tetragonal Li4BaTe3 in #123
functional: r2SCAN+rVV10
density: 4.35 g/cm³
cohesive energy: 3.42 eV/atom

orthorhombic Ru6Si in #38
functional: DFT (r2SCAN)
density: 11.30 g/cm³
energy above competing phases: 66 meV/atom
cohesive energy: 6.19 eV/atom
states at Fermi level: 0.73 per eV per atom

ZnB4Sb3 in P1
functional: r2SCAN+rVV10
density: 5.71 g/cm³
energy above competing phases: 140 meV/atom
cohesive energy: 4.29 eV/atom
states at Fermi level: 0.28 per eV per atom

La2Mo2N5 in P4/mmm
functional: DFT (r2SCAN)
density: 7.34 g/cm³
cohesive energy: 5.94 eV/atom
states at Fermi level: 0.239 per eV per atom

monoclinic Y4B3 in #12
functional: DFT (r2SCAN)
density: 4.53 g/cm³
energy above competing phases: 54 meV/atom
cohesive energy: 5.36 eV/atom
states at Fermi level: 0.55 per eV per atom

Ta2NbO8 in P-1
functional: DFT (r2SCAN)
density: 6.62 g/cm³
energy above competing phases: 44 meV/atom

tetragonal Ag(BF4)F in #85
functional: DFT (r2SCAN)
density: 4.02 g/cm³
energy above competing phases: -36 meV/atom
cohesive energy: 4.21 eV/atom

cubic Co2NiGe in #216
functional: DFT (r2SCAN)
density: 8.94 g/cm³
energy above competing phases: 115 meV/atom
cohesive energy: 4.49 eV/atom
states at Fermi level: 0.80 per eV per atom

trigonal Th2PON in #156
functional: DFT (r2SCAN)
density: 9.01 g/cm³
cohesive energy: 7.15 eV/atom

tetragonal Co3Pt2Cu3 in #99
functional: DFT (r2SCAN)
density: 12.66 g/cm³
energy above competing phases: 62 meV/atom
cohesive energy: 4.73 eV/atom
states at Fermi level: 0.56 per eV per atom

monoclinic K3MoCr2H12 in #12
functional: DFT (r2SCAN)
density: 2.49 g/cm³
energy above competing phases: 101 meV/atom
cohesive energy: 2.49 eV/atom

tetragonal HfVZn2 in #115
functional: DFT (r2SCAN)
density: 9.56 g/cm³
energy above competing phases: 47 meV/atom
cohesive energy: 3.66 eV/atom
states at Fermi level: 0.63 per eV per atom

rhombohedral Ni3GaAs3 in #166
functional: r2SCAN+rVV10
density: 7.85 g/cm³
energy above competing phases: 253 meV/atom
cohesive energy: 3.95 eV/atom
states at Fermi level: 0.54 per eV per atom

orthorhombic BaMoS3 in #62
functional: DFT (r2SCAN)
density: 4.85 g/cm³
cohesive energy: 4.68 eV/atom

monoclinic ordered ScSn0.5Ge0.5 in #12
functional: DFT (r2SCAN)
density: 5.46 g/cm³
energy above competing phases: 40 meV/atom
cohesive energy: 4.55 eV/atom
states at Fermi level: 0.59 per eV per atom

NiTeSe5 in P1
functional: r2SCAN+rVV10
density: 5.30 g/cm³
energy above competing phases: 35 meV/atom
cohesive energy: 3.11 eV/atom

trigonal FeCoGe2 in #162
functional: DFT (r2SCAN)
density: 7.67 g/cm³
energy above competing phases: 83 meV/atom
cohesive energy: 4.32 eV/atom
states at Fermi level: 0.41 per eV per atom

orthorhombic AlC3N5 in #62
functional: r2SCAN+rVV10
density: 2.58 g/cm³
energy above competing phases: 81 meV/atom
cohesive energy: 5.96 eV/atom

triclinic Au3IrOF4 in #2
functional: r2SCAN+rVV10
density: 11.12 g/cm³
energy above competing phases: 38 meV/atom
cohesive energy: 3.77 eV/atom
states at Fermi level: 0.27 per eV per atom

TiAuP in P3m1
functional: r2SCAN+rVV10
density: 8.56 g/cm³
energy above competing phases: 295 meV/atom
cohesive energy: 4.69 eV/atom
states at Fermi level: 0.33 per eV per atom

monoclinic SiS2 in #14, non-spin-polarized
functional: r2SCAN+rVV10
density: 2.23 g/cm³
cohesive energy: 4.41 eV/atom
observed: SiS2 (Ibam): density 2020 kg/m³ (298 K), cohesive energy 4.21 eV per atom (heats of formation)

monoclinic FeScAlCrTe6 in #14
functional: r2SCAN+rVV10
density: 5.22 g/cm³
energy above competing phases: 49 meV/atom
cohesive energy: 3.75 eV/atom

triclinic Ca2RuO5 in #2
functional: DFT (r2SCAN)
density: 3.48 g/cm³
energy above competing phases: 99 meV/atom
cohesive energy: 5.20 eV/atom

orthorhombic Y2VTe5 in #63
functional: r2SCAN+rVV10
density: 6.10 g/cm³
energy above competing phases: 75 meV/atom
cohesive energy: 4.45 eV/atom
states at Fermi level: 0.24 per eV per atom

Cu2Zr2O5 in P-1
functional: DFT (r2SCAN)
density: 6.29 g/cm³
energy above competing phases: 68 meV/atom
cohesive energy: 6.31 eV/atom
states at Fermi level: 0.06 per eV per atom

monoclinic GeTeSe4 in #11
functional: r2SCAN+rVV10
density: 5.12 g/cm³
energy above competing phases: 31 meV/atom
cohesive energy: 3.02 eV/atom

Bi2ZnZrO6 in P21/c
functional: r2SCAN+rVV10
density: 8.21 g/cm³
energy above competing phases: 69 meV/atom
cohesive energy: 5.06 eV/atom

cubic GaV3O6 in #206
functional: r2SCAN+U
density: 5.13 g/cm³
energy above competing phases: 15 meV/atom

Ti7V6N13 in R-3
functional: DFT (r2SCAN)
density: 5.65 g/cm³
energy above competing phases: 27 meV/atom
cohesive energy: 6.38 eV/atom
states at Fermi level: 0.27 per eV per atom

Sc3AsO6 in P-1
functional: r2SCAN+rVV10
density: 3.89 g/cm³
energy above competing phases: 135 meV/atom
cohesive energy: 6.41 eV/atom

Ag2MgHfO4 in Pnnm
functional: DFT (r2SCAN)
density: 7.39 g/cm³
energy above competing phases: 8 meV/atom
cohesive energy: 5.36 eV/atom

orthorhombic ScGaTe2Se in #36
functional: r2SCAN+rVV10
density: 5.14 g/cm³
energy above competing phases: 46 meV/atom
cohesive energy: 4.04 eV/atom